With r2SCAN+rVV10, we obtain for Cs₃HgCl₅ (Pnma, no. 62) an occupation n_5p per Cs atom of 6.0, a VBM-referenced center of mass of the occupied Cs 5p partial DOS of -6.19 eV, an occupation n_5d per Hg atom of 10, a VBM-referenced center of mass of the occupied Hg 5d partial DOS of -5.29 eV, an occupation n_3p per Cl atom of 5.7 and a VBM-referenced center of mass of the occupied Cl 3p partial DOS of -1.03 eV.
Calculations on GaVF₄ (C2/c, no. 15) with r2SCAN+U yield an occupation n_2p per F atom of 5.6 and a VBM-referenced center of mass of the occupied F 2p partial DOS of -5.02 eV.
Calculations on SrCa4Rh2 (Ima2) with DFT-r2SCAN yield an occupation n_4d per Rh atom of 9.1 and an occupied Rh 4d band center relative to the Fermi level of -1.66 eV.
With DFT-r2SCAN, we obtain for LaSc₂Ir₉ (R-3m, no. 166) an occupation n_5d per La atom of 2.3, an occupied La 5d band center relative to the Fermi level of -3.19 eV, an occupation n_4f per La atom of 0.2, an occupied La 4f band center relative to the Fermi level of -2.04 eV, an occupation n_3d per Sc atom of 1.7 and an occupied Sc 3d band center relative to the Fermi level of -2.47 eV.
Calculations on Mn₄NiAuN₂ (P-6m2, no. 187) with DFT-r2SCAN yield an occupation n_2p per N atom of 4.4 and an occupied N 2p band center relative to the Fermi level of -5.46 eV.
Calculations on Y2InGa3 (Fmmm) with DFT-r2SCAN yield an occupation n_4s per Ga atom of 1.0, an occupied Ga 4s band center relative to the Fermi level of -7.25 eV, an occupation n_4p per Ga atom of 2.4 and an occupied Ga 4p band center relative to the Fermi level of -2.87 eV.
Calculations on Hf₂Rh₉Sn (P4/mmm, no. 123) with DFT-r2SCAN yield an occupation n_5d per Hf atom of 2.8, an occupied Hf 5d band center relative to the Fermi level of -2.90 eV, an occupation n_4d per Rh atom of 8.3, an occupied Rh 4d band center relative to the Fermi level of -2.58 eV, an occupation n_5s per Sn atom of 1.4 and an occupied Sn 5s band center relative to the Fermi level of -7.96 eV.
With DFT-r2SCAN, we obtain for SrPd₄In₂ (I4/mcm, no. 140) an occupation n_4d per Pd atom of 9.4, an occupied Pd 4d band center relative to the Fermi level of -2.84 eV, an occupation n_5s per In atom of 1.2, an occupied In 5s band center relative to the Fermi level of -5.99 eV, an occupation n_5p per In atom of 2.1 and an occupied In 5p band center relative to the Fermi level of -2.93 eV.
With r2SCAN+rVV10, we obtain for (NH₄)₂S₂O₅ (Pnma, no. 62) an occupation n_2p per O atom of 4.9 and a VBM-referenced center of mass of the occupied O 2p partial DOS of -3.73 eV.
Calculations on Y₂Pd₂Al (Immm, no. 71) with DFT-r2SCAN yield an occupation n_4d per Y atom of 1.9, an occupied Y 4d band center relative to the Fermi level of -2.31 eV, an occupation n_4d per Pd atom of 9.3, an occupied Pd 4d band center relative to the Fermi level of -3.69 eV, an occupation n_3p per Al atom of 2.5 and an occupied Al 3p band center relative to the Fermi level of -2.39 eV.
With r2SCAN+rVV10, we obtain for BaPd2InSb (P4/nmm) an occupation n_5p per Ba atom of 6.0, an occupied Ba 5p band center relative to the Fermi level of -13.53 eV, an occupation n_4d per Pd atom of 9.4, an occupied Pd 4d band center relative to the Fermi level of -3.03 eV, an occupation n_5s per In atom of 1.4 and an occupied In 5s band center relative to the Fermi level of -5.51 eV.
Calculations on K₃TlPo₂ (Ibam, no. 72) with r2SCAN+rVV10 yield an occupation n_6p per Po atom of 5.0 and a VBM-referenced center of mass of the occupied Po 6p partial DOS of -1.34 eV.
With DFT-r2SCAN, we obtain for TiTa₂V₂B₆ (Cmmm, no. 65) an occupation n_3d per Ti atom of 2.9, an occupied Ti 3d band center relative to the Fermi level of -3.33 eV, an occupation n_5d per Ta atom of 4.0, an occupied Ta 5d band center relative to the Fermi level of -3.54 eV, an occupation n_3d per V atom of 3.9 and an occupied V 3d band center relative to the Fermi level of -2.42 eV.
With DFT-r2SCAN, we obtain for NaNiMnTe3 (P21/m) an occupation n_5p per Te atom of 4.7 and an occupied Te 5p band center relative to the Fermi level of -2.83 eV.
With DFT-r2SCAN, we obtain for BaLaMg₂Ru (P4/mmm, no. 123) an occupation n_5p per Ba atom of 6.0, an occupied Ba 5p band center relative to the Fermi level of -14.47 eV, an occupation n_5d per La atom of 2.8, an occupied La 5d band center relative to the Fermi level of -1.86 eV, an occupation n_4f per La atom of 0.3 and an occupied La 4f band center relative to the Fermi level of -1.39 eV.
Calculations on La2NiPt6Ge (C2/m) with DFT-r2SCAN yield an occupation n_5d per Pt atom of 9.0, an occupied Pt 5d band center relative to the Fermi level of -3.30 eV, an occupation n_4s per Ge atom of 1.4, an occupied Ge 4s band center relative to the Fermi level of -9.69 eV, an occupation n_4p per Ge atom of 2.8 and an occupied Ge 4p band center relative to the Fermi level of -4.25 eV.
Calculations on CePtCd (P-62m, no. 189) with DFT-r2SCAN yield an occupation n_4d per Cd atom of 9.9 and an occupied Cd 4d band center relative to the Fermi level of -9.02 eV.
With DFT-r2SCAN, we obtain for Mg₂GaCrN₄ (Pmn2₁, no. 31) an occupation n_4s per Ga atom of 0.8, a VBM-referenced center of mass of the occupied Ga 4s partial DOS of -9.33 eV, an occupation n_4p per Ga atom of 1.0, a VBM-referenced center of mass of the occupied Ga 4p partial DOS of -4.65 eV, an occupation n_3d per Cr atom of 4.2 and a VBM-referenced center of mass of the occupied Cr 3d partial DOS of -4.05 eV.
With DFT-r2SCAN, we obtain for ScPdZnIn (F-43m, no. 216) an occupation n_3d per Sc atom of 2.0, an occupied Sc 3d band center relative to the Fermi level of -1.99 eV, an occupation n_4d per Pd atom of 9.4, an occupied Pd 4d band center relative to the Fermi level of -3.28 eV, an occupation n_3d per Zn atom of 9.9 and an occupied Zn 3d band center relative to the Fermi level of -7.74 eV.
With r2SCAN+rVV10, we obtain for Sr3Sb2 (I-42d) an occupation n_5s per Sb atom of 1.8, a VBM-referenced center of mass of the occupied Sb 5s partial DOS of -8.11 eV, an occupation n_5p per Sb atom of 4.9 and a VBM-referenced center of mass of the occupied Sb 5p partial DOS of -1.23 eV.
With r2SCAN+rVV10, we obtain for TcOF4 (P63/m) an occupation n_4d per Tc atom of 4.2, a VBM-referenced center of mass of the occupied Tc 4d partial DOS of -5.72 eV, an occupation n_2p per O atom of 4.2, a VBM-referenced center of mass of the occupied O 2p partial DOS of -4.54 eV, an occupation n_2p per F atom of 5.5 and a VBM-referenced center of mass of the occupied F 2p partial DOS of -3.94 eV.
With r2SCAN+rVV10, we obtain for C₁₆H₃₂In₂N₄ (P-1, no. 2) an occupation n_5p per In atom of 1.9, a VBM-referenced center of mass of the occupied In 5p partial DOS of -0.86 eV, an occupation n_2p per C atom of 2.9 and a VBM-referenced center of mass of the occupied C 2p partial DOS of -4.63 eV.
Calculations on PdAu₁₄As (Amm2, no. 38) with DFT-r2SCAN yield an occupation n_4p per As atom of 3.5 and an occupied As 4p band center relative to the Fermi level of -4.17 eV.
Calculations on Ba₂Ti₃Ru₄O₁₈ (P2₁/c, no. 14) with DFT-r2SCAN yield an occupation n_5p per Ba atom of 5.9, a VBM-referenced center of mass of the occupied Ba 5p partial DOS of -10.96 eV, an occupation n_3d per Ti atom of 1.9, a VBM-referenced center of mass of the occupied Ti 3d partial DOS of -3.92 eV, an occupation n_4d per Ru atom of 5.6 and a VBM-referenced center of mass of the occupied Ru 4d partial DOS of -4.33 eV.